Compound & Symmetry & Theory & Remark & E_form [eV/atom] \\
\hline
Y2NiZn & P21/m & HSE & doubtful: it includes the strain energy of another functional's geometry & -0.4 \\